Simulation summary

Crystal, Space group, Case, Theory, Remark, Result
alpha-Al2O3, R-3c, "interstitial Ru, charge 0, spin 1, about S6 symmetry, nucleus: O with 4 Al at 1.86 to 2.13 Å and 1 Ru at 2.22 Å, 2.22 Å from the atom with the most spin, mean of 6 alike", PBEsol on HSE06 geometries, the ground state is unsure, isotropic ¹⁷O HFCC -37.7 MHz; anisotropic ¹⁷O hyperfine coupling constant b (A∥ = a + 2b) -6.05 MHz; ¹⁷O NQCC -1.33 MHz; local spin population from Voronoi analysis 0.075 electrons
bare Pt(111) slab, -, "recoil ejection of Pt from the surface, kick along the outward normal to the Pt atom, which has 9 Pt-Pt bonds to the surface and is outermost, 0.80 nm² cell at 0 K, one trajectory after a recoil of 7.781 eV", r2SCAN molecular dynamics, -, force pulling the Pt atom back toward the surface at 21.26 fs 1.65 eV/Å; force pulling the Pt atom back toward the surface at 38.55 fs 2.30 eV/Å; force pulling the Pt atom back toward the surface at 61.22 fs 2.80 eV/Å; force pulling the Pt atom back toward the surface at 82.81 fs 2.85 eV/Å; force pulling the Pt atom back toward the surface at 114.23 fs 2.28 eV/Å; force pulling the Pt atom back toward the surface at 150.23 fs 1.56 eV/Å
"heavily beryllium-doped AlP (F-43m, 1.5×10²¹ dopant atoms/cm³ on 6.25% of the aluminum sites)", -, "periodic array of neutral dopants, at the undoped r2SCAN lattice, no spin-orbit coupling", r²SCAN, the same calculation in HSE06 missed its lab check, optical effective mass of holes m*_opt 0.659 m₀; bare free-carrier plasmon energy 1.78 eV
the reaction Al(N(CH3)2)* → Al* + N(CH3)2* on Al-terminated D023-ZrAl3(110), -, -, harmonic transition-state theory on optB88-vdW//rev-vdW-DF2, "the same calculation in rev-vdW-DF2 missed its lab check on barriers; the barrier may be too low, as DFT didn't follow the whole path", "log10(kf/s⁻¹) at 200 °C 8.0; log10(kf/s⁻¹) at 300 °C 9.1; log10(kf/s⁻¹) at 400 °C 9.8; log10 kb (s⁻¹ per site, unit coverages) at 300 °C 3.8"